{"compound": "YGaF6", "space_group": "Fm-3m", "system": "neutral Y vacancy, 32-atom cell, from the pure elements", "method": "vdW-DF2", "remark": "doubtful: it includes the strain energy of another functional's geometry", "defect formation enthalpy ΔH_f [eV]": 20.81}
{"compound": "B2 TiRu", "space_group": "Pm-3m", "method": "HSE06 hybrid DFT", "DOS near E_F (about ±0.4 eV) [states/eV per atom]": 0.160}
{"compound": "PtSi", "system": "(110) film, about 8 Å thick, with Al for the outermost Si", "method": "HSE06 hybrid DFT", "calculated band gap [eV]": 0.00}
{"compound": "Se3 Sn3 Te1", "space_group": "P21/m", "system": "neutral selenium-on-tellurium antisite defect (SeTe), 28-atom simulation cell, with respect to the elemental phases", "method": "BEEF-vdW", "remark": "doubtful: it includes the strain energy of another functional's geometry", "defect formation enthalpy ΔH_f [eV]": -0.45}
{"compound": "Y4Co2Pd", "space_group": "C2/m", "method": "HSE06 hybrid DFT", "DOS near E_F (about ±0.4 eV) [states/eV per atom]": 0.431}
{"compound": "Co1 Si2 Y2(010) slab", "space_group": "C2/m", "system": "6.1 Å thick layer", "method": "HSE12", "calculated band gap [eV]": 0.00}
{"compound": "Mg1 Zr2", "system": "(10-11)-cut slab, roughly 14 Å in thickness, outermost Mg sites occupied by In", "method": "r2SCAN meta-GGA", "work function [eV]": 3.82}
{"compound": "N4 Sc2 Sn1 Zn1", "space_group": "Pm", "method": "PET-OMat-S (machine-learned potential)", "volume [Å^3/atom]": 14.3}
{"compound": "Ge1 Ni1 Y1", "space_group": "Pnma", "method": "SCAN+rVV10", "DOS near E_F (about ±0.4 eV) [states/eV per atom]": 0.531}
{"compound": "In2 Pd4 Ti3(10-10) slab", "space_group": "P-3m1", "system": "7.7 Å thick layer", "method": "r2SCAN meta-GGA", "work function [eV]": 4.23}
{"compound": "VTlF2", "space_group": "R-3m", "system": "(11-20) surface, 6.5 Å film", "method": "HSEsol", "remark": "doubtful: this k-mesh is coarse for a metal", "work function [eV]": 2.78}
{"compound": "Ba2MgAsSb", "space_group": "Cmc21", "system": "(100) surface, 4.7 Å film", "method": "DFT (PBEsol)", "VBM depth below vacuum [eV]": 2.59}
{"compound": "C3 Hf2 V2", "space_group": "C2/m", "system": "hafnium-site yttrium (Y_Hf), substituted fraction x = 1/10", "method": "r2SCAN+SOC", "remark": "doubtful: it includes the strain energy of another functional's geometry", "substitution energy [eV]": 1.37}
{"compound": "BaAg2Ge2", "space_group": "I4/mmm", "system": "(100) surface, 4.6 Å film", "method": "PBEsol+D3(BJ)", "work function [eV]": 3.43}
{"compound": "Ni1 Sb2 Sn1", "space_group": "P3m1", "method": "DFT (PBEsol)", "lattice constant a [angstrom]": 4.092, "c-axis lattice parameter [angstrom]": 7.563, "ρ [g/cm3]": 6.372, "average nearest-neighbour interatomic distance [angstrom]": 2.542, "shortest interatomic distance [angstrom]": 2.439}
{"compound": "Ag1 Co1 Zr4", "space_group": "P4/mmm", "method": "EAM (force field)", "remark": "without LO-TO splitting", "maximum zone-center phonon frequency (no LO-TO splitting) [cm⁻¹]": 213}